DFT results

* trigonal Rh3Ge2 (space group P-3m1, #164), point defect Sn_Ge, 1 in 12: PET-OMAD-S (machine-learned potential) ΔE_sub 0.73 eV
* RuO2 (space group Pa-3), P substituting for Ru, 1 in 8: DFT-PBEsol ΔE_sub -0.49 eV
* monoclinic AlGa5Sb6 (space group Pm, #6), point defect Te_Sb (site 5 of 6), 1 in 12: optB88-vdW (remark: doubtful: it includes the strain energy of another functional's geometry) ΔE_sub 0.00 eV
* orthorhombic Ir3AgLa2Ge4 (space group C222, #21), point defect Ni_Ir (4-fold site), 1 in 9: MACE-MPA-0 (machine-learned potential) ΔE_sub 0.16 eV
* MgCdSSe (space group P3m1), Sb substituting for S (next to 3 Cd and 1 Mg), 1 in 8: PET-OMat-S (machine-learned potential) ΔE_sub 2.59 eV
* Cr3Si-type PtMo3, point defect Ti_Mo, 1 in 24: MACE-MPA-0 (machine-learned potential) ΔE_sub -1.12 eV
* orthorhombic YGe (space group Pnma, #62), point defect Sb_Ge, 1 in 16: DFT-PBEsol ΔE_sub 0.22 eV
* orthorhombic ZrBaO3 (space group Imma, #74), point defect Sc_Zr, 1 in 8: MACE-MPA-0 (machine-learned potential) ΔE_sub 1.33 eV
* rhombohedral Y8Sb3Te4S (space group R-3m, #166), point defect Si_Sb, 1 in 6: DFT-HSE06 ΔE_sub 0.36 eV
* cubic Sn2Pd3S2 (space group I213, #199), point defect Bi_Sn, 1 in 8: DFT (LDA) (remark: doubtful: it includes the strain energy of another functional's geometry) ΔE_sub 0.19 eV
* scheelite-type MoSrO4 (space group I41/a, #88), point defect Ti_Mo, 1 in 4: r²SCAN+D3(BJ)-ATM ΔE_sub 2.30 eV
* monoclinic Al3In3PAs5 (space group Pm, #6), point defect S_As (site 3 of 5), 1 in 10: MACE-MPA-0+D3(BJ) (machine-learned potential) ΔE_sub -0.83 eV
* tetragonal MnMoV2 (space group P4/mmm, #123), point defect Cu_Mn, 1 in 8: r²SCAN+rVV10 ΔE_sub 0.79 eV
* tetragonal Au2CaGe2 (space group I4/mmm, #139), point defect Sb_Ge, 1 in 10: DFT-r2SCAN ΔE_sub 0.02 eV
* hexagonal Ni3C (space group P6322, #182), point defect Pd_Ni, 1 in 18: DFT (LDA) (remark: doubtful: it includes the strain energy of another functional's geometry) ΔE_sub 0.54 eV
* Ru3PtAl4 (space group Pmmm), Ge substituting for Al (next to 6 Al, 2 Pt and 6 Ru), 1 in 16: optB88-vdW (remark: doubtful: it includes the strain energy of another functional's geometry) ΔE_sub 1.20 eV
* tetragonal Ga3NiRh2 (space group P4/mmm, #123), point defect Zn_Ga (14-fold site), 1 in 12: DFT-HSE06 (remark: doubtful: it includes the strain energy of another functional's geometry) ΔE_sub 0.11 eV
* hexagonal VTa2N3 (space group P-6m2, #187), point defect C_N (next to 6 Ta), 1 in 12: optPBE-vdW (remark: doubtful: it includes the strain energy of another functional's geometry) ΔE_sub 1.86 eV
* tetragonal ZnCo2Y2 (space group P4/mbm, #127), point defect Li_Zn, 1 in 6: DFT-r2SCAN (remark: doubtful: the cells may be in different spin or electronic states, so their differences needn't come from the stated change) ΔE_sub -0.94 eV
* monoclinic La6GeTe3S2 (space group C2/m, #12), point defect I_Te (site 2 of 2), 1 in 9: DFT-r2SCAN ΔE_sub 0.76 eV
* trigonal VHfS4 (space group P-3m1, #164), point defect Bi_Hf, 1 in 6: rVV10 ΔE_sub 5.28 eV
* rhombohedral GaZn3Nb2 (space group R-3m, #166), point defect Hf_Nb, 1 in 8: r²SCAN+SOC ΔE_sub -0.12 eV
* monoclinic GaCd2AgS2Se2 (space group Pm, #6), point defect Zn_Ga, 1 in 4: r²SCAN+SOC (remark: doubtful: it includes the strain energy of another functional's geometry) ΔE_sub -0.19 eV
* SrPdTe (space group P63/mmc), S substituting for Te, 1 in 18: r²SCAN+rVV10+SOC (remark: doubtful: it includes the strain energy of another functional's geometry) ΔE_sub -0.20 eV
* trigonal Al2LaGe2 (space group P-3m1, #164), point defect Cd_Al, 1 in 12: SCAN (remark: doubtful: it includes the strain energy of another functional's geometry) ΔE_sub 0.04 eV
* ZrWMo2S8 (space group P3m1), In substituting for Mo (site 2 of 2), 1 in 8: rVV10 ΔE_sub 4.47 eV
* tetragonal Ga2In6Sr (space group P4/mmm, #123), point defect Zn_Ga, 1 in 8: MACE-MPA-0 (machine-learned potential) ΔE_sub 0.06 eV
* LaCu2Sb2 (space group Cmme), Bi substituting for Sb (4-fold site), 1 in 12: DFT-PBEsol ΔE_sub 0.45 eV
* perovskite RbUO₃, K atom occupying a Rb lattice site, substituted fraction x = 1/8: DFT-r2SCAN ΔE_sub -0.10 eV
* CsRb3Zn2Sn2 (space group Pm), Al substituting for Zn, 1 in 8: DFT-r2SCAN ΔE_sub 0.49 eV
* hexagonal HgRb6S4 (space group P63mc, #186), point defect P_S (8-fold site), 1 in 16: DFT-PBEsol ΔE_sub 2.84 eV
* monoclinic Mo2Sb3 (space group C2/m, #12), point defect Sn_Sb (site 3 of 3), 1 in 18: PET-OMat-S (machine-learned potential) ΔE_sub 0.23 eV